GaInO<sub>4</sub>Zn (No. 160), Pb substitutional on Zn, ordered host, defect in charge state +2 by DFT-PBEsol (remark: its small supercell probably lowers the symmetry) => on-site force constant of Pb along the softest direction 21.4 eV/Å², on-site force constant of Pb along the intermediate principal axis 21.5 eV/Å², on-site IFC of Pb (stiffest axis) 23.5 eV/Å²